Simulation summary

LAK with a full core hole on r2SCAN geometries gives an O atom (neighbours Zn at 2.00 Å (which has 4 O), In at 2.04 Å (5 O), Ga at 2.04 Å (5 O), In at 2.33 Å (5 O); 2.92 Å from the defect) at an O vacancy (charge 0; the missing O was bonded to 2 In and 2 Zn; nearest metals Zn at 1.7 Å, In at 1.9 Å, In at 2.1 Å, Zn at 2.6 Å and Zn at 3.2 Å) in amorphous InGaZnO4 (cooled at 270 K/ps) (1 eV broadening, energy scale calibrated to ZnO's measured peak) (remark: not checked against measurements; a learned potential made the glass) a peak cross-section of the O K-edge absorption (1st of 4 peaks) of 0.59 Mb, a peak cross-section of the O K-edge absorption (2nd of 4 peaks) of 0.59 Mb, a peak cross-section of the O K-edge absorption (3rd of 4 peaks) of 0.90 Mb and a peak cross-section of the O K-edge absorption (4th of 4 peaks) of 0.41 Mb. r2SCAN+rVV10 gives a single Sb adatom on suspended graphene with a tetravacancy made by removing one C atom and its three neighbours, each of its 6 edge atoms terminated by one H (where it lands) a Bader charge of Sb of 0.72 e, a Hirshfeld moment of Sb of 0.81 μB, a net spin moment of 1 μB and a shortest Sb-C distance of 2.22 Å. HSE06 hybrid DFT predicts that N replacing O (NO) in monoclinic gallium(III) oxide (threefold (two tetrahedral Ga neighbors) O site, charge +1, N relaxed off the site) has a distance from N to O (the nearest O among the neighbors of N and of its starting site) of 1.52 Å, a stretching force constant between N and O (the nearest O among the neighbors of N and of its starting site) of 12.9 eV/Å², a distance from N to Ga (the 2 nearest Ga among the neighbors of N and of its starting site) of 1.96 Å, a stretching force constant between N and Ga (the 2 nearest Ga among the neighbors of N and of its starting site) of 8.6 eV/Å², a distance from N to Ga (the 3rd nearest Ga among the neighbors of N and of its starting site) of 2.05 Å and a stretching force constant between N and Ga (the 3rd nearest Ga among the neighbors of N and of its starting site) of 5.1 eV/Å². r2SCAN meta-GGA gives an H atom (neighbours In at 1.86 Å (which has 5 O), In at 2.34 Å (5 O); nearest O at 2.67 and 2.82 Å) at an O vacancy holding one H (charge +1; as H on metal; the missing O was bonded to 3 In; nearest metals In at 2.3 Å, In at 2.7 Å, In at 2.8 Å, In at 2.8 Å and In at 3.6 Å) in a-In2O3 (remark: such values missed their lab check, which had only other elements; a learned potential made the glass) a quadrupole coupling C_Q of ²H of 0.036 MHz and a field-gradient asymmetry η of 0.37. HSE06 ΔSCF on r2SCAN geometries predicts that an O atom (of a hydroxyl; neighbours Zn at 2.01 Å (which has 4 O), Zn at 2.26 Å (5 O), In at 2.32 Å (6 O); H at 0.970 Å; 0.97 Å from the defect) at interstitial H (charge -1; as a hydroxyl; nearest metals Zn at 2.3 Å, Zn at 2.5 Å, Zn at 2.7 Å, In at 2.7 Å and In at 2.8 Å) in amorphous phase of In-Ga-Zn-O with 4:2:3 cation stoichiometry (remark: a learned potential made the glass; it may ionize in a larger cell; metals trap two of the electrons, and in HSE06 such forms are almost never as stable as charge +1; without the cell's charged background, about 0.2 eV higher per unit of positive charge) has a core-level O 1s binding-energy shift (relative to its element's mean in the defect-free film) of 1.60 eV. r2SCAN meta-GGA gives the N–H complex (N_O–H_i) in monoclinic hafnia (on the O site with 3 Hf neighbours at a mean 2.08 Å, net spin 1 μB at charge +3 and 0 μB at charge +2, in a metastable form at charge +2) (remark: one charge is never the lowest (negative U); it has rearranged away from the named sites; the pair isn't bound at some charges; such values missed their lab check) an effective phonon energy (charge +3, along the +3/+2 configuration coordinate) of 22 meV, a relaxation energy (charge +2, from the geometry of charge +3) of 1.27 eV, a Huang Rhys factor (charge +2, from the geometry of charge +3) of 45, an effective phonon energy (charge +2, along the +3/+2 configuration coordinate) of 24 meV and an emission width at 0 K (electron capture at charge +3) of 0.44 eV. PBE0-D3(BJ) predicts that gaseous BF3 has a B-F distance (centre to ligand) of 1.311 Å, an intrinsic atomic orbital charge on the central B of 1.07 e and a Bader charge on the central B of 2.48 e. r2SCAN on r2SCAN+rVV10 geometries predicts that a surface Ru atom (bonded to 12 Ru; 2.2 Å below the surface's top heavy atom; one of 8 alike) of bare Ru(10-10) has a Bader charge of Ru (ground state) of 0.06 e and a Bader charge of Ru (with the core hole, counting its charge) of -0.26 e. optB88-vdW//rev-vdW-DF2 predicts that CH3CCH_ads on molybdenum (321) (remark: the same calculation in rev-vdW-DF2 missed its lab check) has an adsorption energy (negative if bound) of -3.59 eV and a formation energy (against CH4(g) and H2(g)) of 1.18 eV. rev-vdW-DF2//r2SCAN+rVV10 gives the reaction GaCl3(g) → GaCl2* + Cl* (dissociative adsorption; GaCl2 goes to the Ge atom and Cl to the Si atom) at the two atoms of one dimer (bare Si and bare Ge) on otherwise H-passivated Si(001)-2×1 surface (2.36 nm² cell) (remark: not checked against measurements) a reaction energy (from the separated reactants to the product) of -2.39 eV. ωB97M(2)//PBE0-D3(BJ) predicts that the gas-phase reaction Ta(OMe)5 + H2 → TaH(OMe)4 + MeOH (remark: not checked against measurements) has a reaction enthalpy at 298 K of 120.3 kJ/mol. ωB97M-V//ωB97X-D3(BJ) predicts that the gas-phase dissociative ionization e⁻ + InEtCl → InCl + C2H5⁺ + 2 e⁻ (remark: not checked against measurements) has a thermochemical threshold energy at 0 K of 8.44 eV. HSE06 hybrid DFT predicts that N on O's site in amorphous In-Ga oxide (In:Ga = 1:2) (at an O site originally bonded to Ga at 1.88 Å, Ga at 1.91 Å, Ga at 1.95 Å, Fermi level at the conduction band minimum, against ½N2 and ½O2) (remark: a learned potential made the glass; not checked against measurements, and a related check on crystals missed; a single hole may be bound too weakly; one site in one model) has a formation energy (charge 0) of 4.38 eV. r2SCAN+rVV10 predicts that an inhibitor layer of thiophene (bound by thiophene → C4H3S* + ½ H2) on bare TiN(100) (1.78 nm² cell) (remark: this method missed its lab check on layers' densities and losses; its electronic state is in doubt; this layer may not form) has a reaction energy per added molecule (from 0 to 0.6 per nm²) of -0.48 eV, a reaction energy per added molecule (from 0.6 to 1.1 per nm²) of -0.51 eV, a reaction energy per added molecule (from 1.1 to 1.7 per nm²) of -0.49 eV, a reaction energy per added molecule (from 1.7 to 2.2 per nm²) of -0.46 eV, a reaction energy per added molecule (from 2.2 to 2.8 per nm²) of -0.55 eV and a reaction energy per added molecule (from 2.8 to 3.4 per nm²) of -0.52 eV. RPBE//r2SCAN+rVV10 predicts that the reaction In(CH3)* + 2 F* → In vacancy + InF2(CH3)(g) at a top In atom (originally bonded to 6 F) on (01-12) InF3 (1.17 nm² cell) (remark: not checked against measurements) has a desorption energy of the etch product of 2.31 eV. transition-state theory on HSE06-D3(BJ)//r2SCAN+rVV10 gives the reaction Si-H* + TaCl5 → Si-TaCl4* + HCl (ligand exchange on a hydrogen-ended surface) on H-terminated Si(100)-(2×1) with one H per dimer atom (1.18 nm² cell) (remark: not checked against measurements) a log10 of the rate constant of crossing the barrier in s⁻¹ (from the adsorbed state, 400 °C) of 3.9.